Calculated properties

crystal & space group & case & theory & resistivity times mean free path, ρλ (along c) [10⁻¹⁶ Ω m²] \\
\hline
PtRhNiAl$_3$ & P3m1 & - & DFT-PBEsol & 8.445 \\
W$_4$Mo & I4/m & - & DFT-PBE & 8.322 \\
PdNiPb & P4/nmm & fixed PdNiGe cell & DFT-PBEsol & 27.51 \\
1T-platinum diselenide & P$\bar{3}$m1 & - & PBE+D3(BJ) & 31.55 \\
Ni$_2$In$_3$ & P$\bar{3}$m1 & - & DFT-PBEsol & 18.78 \\
TaWMoP$_3$ & R3 & - & DFT-PBEsol & 8.298 \\
PdAgCuBi & P3m1 & - & DFT-PBEsol & 10.57 \\
2H-tantalum disulfide & P6$_3$/mmc & - & PBE+D3(BJ) & 74.41 \\
AuCuSnBi & P3m1 & - & DFT-PBEsol & 12.10 \\
TiCoCu2 & P4mm & - & DFT-PBEsol & 41.53 \\
AuBi & P4/mmm & - & DFT-PBE & 8.958 \\
LaAl$_2$Ge$_2$ & P$\bar{3}$m1 & - & DFT-PBEsol & 58.59 \\